| Compound | Symmetry | Case | Method | Electron affinity at the semilocal level [eV] | Semilocal ionization energy [eV] |
|---|---|---|---|---|---|
| Zn2Ni(BF4)2F6 | R-3 | (0001) surface | r2SCAN+rVV10 | 9.24 | 11.13 |